amorphous InGaZnO4 of low density (5.24 g/cm³), O atom (bonded to 2 Ga and 2 Zn; 3.80 Å from the defect) at an O vacancy (charge 0; the missing O was bonded to 2 In and 2 Zn; nearest metals In at 1.7 Å, Zn at 1.9 Å, In at 2.1 Å, Zn at 2.1 Å and Ga at 3.4 Å) by r²SCAN (remark: such values missed their lab check; a learned potential made the glass) → ¹⁷O quadrupole coupling constant (C_Q) -2.89 MHz, EFG tensor asymmetry 0.45